Computed values

| Compound | Symmetry | Case | experimental value | Method | Remark | Result |
|---|---|---|---|---|---|---|
| Ir3Ni | P-6m2 | - | - | vdW-DF2 | - | density of states within about 0.4 eV of the Fermi level 1.354 states/eV per atom |
| MgMn2Cl6 | C2/m | - | - | rVV10 | not the ground state | bulk modulus 26 GPa |
| V3RuNi3Si5 | R3m | Cr substituting for V (site 2 of 3), 1 in 9 | - | r²SCAN | - | substitution energy 0.7 eV |
| cubic cadmium peroxide | - | neutral cadmium vacancy (V(Cd)), cell size N_atoms = 24 | - | DSH | - | calculated gap between filled and empty levels 0.000 eV |
| BaPt2Ga2 | I4/mmm | neutral platinum antisite on the gallium site (Pt(Ga)), cell size N_atoms = 25 | - | OFR2 | - | density of states within about 0.4 eV of the Fermi level 0.519 states/eV per atom |
| HfTiIrAl8 | I4/mmm | - | - | r2SCAN+D3(BJ)-ATM | - | density of states within about 0.4 eV of the Fermi level 0.385 states/eV per atom; energy of mixing from Hf2IrAl8 and Ti2IrAl8 in the P4/mmm structure 4.805 meV/atom |
| YIn6 | P4/nbm | (100) surface plane, 9.8 Å thick film | - | HISS | - | density of states within about 0.2 eV of the Fermi level 0.391 states/eV per atom |
| K2RuBr6 | C2/m | - | - | vdW-DF | doubtful: it includes the strain energy of another functional's geometry | formation energy -1.3 eV per atom |
| PbNbO3 | Pm-3m | - | - | HSE12s | - | density of states within about 0.4 eV of the Fermi level 0.278 states/eV per atom |
| LaNi6Si4 | P-6m2 | Ga substituting for Si (9-fold site), 1 in 12 | - | r²SCAN | - | substitution energy 0.7 eV |
| stannite Cu2ZnGeS4 | I-42m | Au substituting for Zn, 1 in 5 | undoped Cu2ZnGeS4 (stannite, I-42m): band gap = 2.25 eV (300 K, direct) | HSE06 | - | calculated widest gap near the Fermi level 1.568 eV; calculated gap between filled and empty levels 0.000 eV |
| Pt3Pd3Ge2Si | P-6 | - | - | HSE06 | - | bulk modulus 198 GPa |
| MnFe2Co2 | C2/m | - | - | MEAM (force field) | - | volume 12 Å³ per atom |
| Mo3Co3Al2 | R32 | (10-10) surface plane, 4.0 Å thick film | - | HSE12s | - | calculated band gap 0.0 eV |
| double perovskite strontium aluminum tantalate | - | zinc substitutional on aluminum (Zn(Al)), sublattice concentration 1/4 | - | PBEsol | - | largest spin moment on one atom 0.171 μB |
| Fe3Nb3SO11 | P1 | large pair separation | - | PBEsol+U | not the ground state | net spin moment of the cell 30 μB; largest spin moment on one atom 4.388 μB |